DFT results

compound & symmetry & functional & net magnetic moment μ [μ_B/atom] \\
\hline
CaLiF3 & #161 & r2SCAN & 0.00 \\
Y2C2S & C2/m & PBEsol & 0.00 \\
ZnAc2GeO6 & #225 & r2SCAN & 0.00 \\
rock-salt CuI & - & r²SCAN+rVV10 & 0.00 \\